DFT results

Calculations on orthorhombic PbSiY2 in Amm2 (in the Y2SiGe lattice) with MACE-MPA-0 (machine-learned potential) yield an incompressibility of 123 GPa.
With r2SCAN+SOC, we obtain for rhombohedral As3Ba2Cu3Sr in R32 (R32-ordered, unlike-pair fraction 42%) a formation energy per atom of -0.91 eV per atom.